Computed values

1. hexagonal ScHf3Ti2 intermetallic [P-62m, no. 189]: DFT-PBEsol bulk modulus B 103 GPa
2. monoclinic HfZrS3Se [Pm, no. 6]: DFT (LDA) bulk modulus B 44 GPa
3. orthorhombic FeRhPt4 intermetallic [Amm2, no. 38]: DFT-PBEsol bulk modulus B 262 GPa
4. triclinic Cs2ScInI4Br2 [P-1, no. 2]: DFT-PBEsol bulk modulus B 15 GPa
5. monoclinic HfSn3O8 (hafnium tin oxide) [C2/m, no. 12]: PET-OMAD-S (machine-learned potential) bulk modulus B 191 GPa
6. LiScAuIn [F-43m]: PET-OMat-S (machine-learned potential) bulk modulus B 81 GPa
7. orthorhombic Zr2Nb2SnGe (zirconium niobium tin germanide) [Cmcm, no. 63]: DFT-PBEsol bulk modulus B 144 GPa
8. cubic Mo6PtGa intermetallic [Pm-3, no. 200]: PET-OMat-S (machine-learned potential) bulk modulus B 222 GPa
9. hexagonal TaVB4 (tantalum vanadium boride) [P6/mmm, no. 191]: DFT-r2SCAN bulk modulus B 303 GPa
10. rhombohedral YAuO2 (yttrium gold oxide) [R-3m, no. 166]: DFT-PBEsol bulk modulus B 126 GPa
11. trigonal Cd2Zn4Se3Te3 [P3m1, no. 156]: DFT-PBEsol bulk modulus B 52 GPa
12. rhombohedral Ti3Si4C7 [R3m, no. 160]: DFT-HSE06 bulk modulus B 203 GPa
13. Ni5Al4Si [P4/mmm]: DFT-HSE06 bulk modulus B 178 GPa
14. orthorhombic Zr2CoSi2 (zirconium cobalt silicide) [Immm, no. 71]: MACE-MPA-0 (machine-learned potential) bulk modulus B 152 GPa
15. In2SbBi [I-42d]: PET-OMAD-S (machine-learned potential) bulk modulus B 36 GPa
16. Zr2VMn [R-3m]: SevenNet-l3i5 (machine-learned potential) bulk modulus B 120 GPa
17. orthorhombic ordered MgS0.2Se0.8 [Immm, no. 71]: DFT-PBEsol bulk modulus B 67 GPa
18. BiAsO4 [I41/a]: PET-OMAD-S (machine-learned potential) bulk modulus B 132 GPa
19. monoclinic Ba2GeTe5 [Cm, no. 8]: DFT-PBEsol bulk modulus B 24 GPa
20. trigonal Cd3HgS2Se2 [P3m1, no. 156]: DFT-PBEsol bulk modulus B 56 GPa
21. tetragonal Ga5NAs4 [I-4m2, no. 119]: DFT-PBEsol bulk modulus B 81 GPa
22. tetragonal Mn2Co4In3Ga3 intermetallic [I4/mmm, no. 139]: SevenNet-l3i5 (machine-learned potential) bulk modulus B 104 GPa
23. Zn4SeTe3 [Pmm2]: N12 bulk modulus B 51 GPa
24. tetragonal CoNiCu intermetallic [I4mm, no. 107]: DFT-HSE06 bulk modulus B 143 GPa
25. trigonal Ge3S4Te2 [P-3m1, no. 164]: rVV10 bulk modulus B 38 GPa
26. monoclinic Sr3In2As4 (strontium indium arsenide) [C2/m, no. 12]: DFT-PBEsol bulk modulus B 24 GPa
27. rhombohedral CdAlBiSe (cadmium aluminum bismuth selenide) [R3m, no. 160]: DFT-r2SCAN bulk modulus B 47 GPa
28. monoclinic Cd2HgZnS3Se [Pm, no. 6]: DFT-PBEsol bulk modulus B 61 GPa
29. rhombohedral NaBe4P3 (sodium beryllium phosphide) [R-3m, no. 166]: PET-OMat-S (machine-learned potential) bulk modulus B 70 GPa
30. Mo6PtAl [Pm-3]: PET-OMAD-S (machine-learned potential) bulk modulus B 248 GPa
31. rhombohedral LaAgZn2 intermetallic [R-3m, no. 166]: DFT-PBEsol bulk modulus B 67 GPa
32. tetragonal CaPdAl6 intermetallic [P4/mmm, no. 123]: DFT-HSE06 bulk modulus B 80 GPa